rearranged form of bare monoclinic HfO2(001), then modified (O replaced by S: 0.9 per nm²), recoil ejection of HfS from the surface, kick along the outward normal to the group HfS as a whole with ligands that it shared with its neighbours, which has 5 Hf-O and 2 S-Hf bonds to the surface and whose Hf lies 0.88 Å below the highest atom, 1.06 nm² cell at 0 K, one trajectory after a recoil of 21.61 eV by r2SCAN molecular dynamics -> angle between the HfO2S velocity and the surface normal at the moment of escape 24 °, lateral kinetic energy of HfO2S as it clears the surface 0.35 eV, rotation-vibration kinetic energy of the HfO2S fragment as it breaks free of the surface 0.78 eV, kinetic energy of the substrate when the HfO2S group clears the surface 2.28 eV, maximum displacement magnitude among slab atoms when the HfO2S has just cleared the surface 1.30 Å